Simulation summary

We ran DD-r2SCANH+SOC on BaZrAs$_{2}$O$_{8}$ (P-3) and found that its theoretical E$_{g}$^dir is 7.882 eV. We ran PBEsol on Au$_{2}$SbSn (Pm) (remark: without LO-TO splitting) and found that its highest-frequency Γ mode without LO–TO splitting is 138 cm^-1.